Computed values

crystal & case & functional & remark & ¹⁷O quadrupole coupling C_Q (eQV_zz/h) [MHz] \\
\hline
InGaZnO$_4$ quenched into the amorphous state at 270 K ps⁻¹ & O atom (bonded to 2 In and 1 Ga; 3.04 Å from the defect) at interstitial H (charge -1; as a hydroxyl; nearest metals Ga at 2.3 Å, Ga at 2.8 Å, In at 3.3 Å, In at 3.3 Å and In at 3.6 Å) & LAK on r2SCAN geometries & such values missed their lab check; a learned potential made the glass; metals trap two of the electrons, and in HSE06 such forms are almost never as stable as charge +1 & 4.17 \\
amorphous In-Ga-Zn oxide (In:Ga:Zn = 5:1:6) & O atom (bonded to 3 In and 1 Zn; 2.58 Å from the defect) at an O vacancy holding one H (charge -1; as H on metal; the missing O was bonded to 3 In; nearest metals In at 1.9 Å, In at 2.2 Å, In at 2.4 Å, In at 2.5 Å and Ga at 3.6 Å) & HSE06 on r2SCAN geometries & such values missed their lab check; a learned potential made the glass; it may ionize in a larger cell; metals trap two of the electrons, and in HSE06 such forms are almost never as stable as charge +1; includes a lasting rearrangement of the glass & 2.36 \\